Computed values

Crystal	Case	Method	Remark	Result
potassium hexafluoroiridate(V)	thin (11-20)-oriented layer, roughly 8 angstroms thick, using the ordered phase's crystallographic axes, outermost fluorine atoms replaced by bromine	HISS	doubtful: the cells may be in different spin or electronic states, so their differences needn't come from the stated change	computed E_g (direct) 0.991 eV
NiBa2F6	thin (0001)-oriented layer, roughly 9 angstroms thick, using the ordered phase's crystallographic axes, outermost barium atoms replaced by lead	PBEsol+DMFT	-	computed bandgap 6.86 eV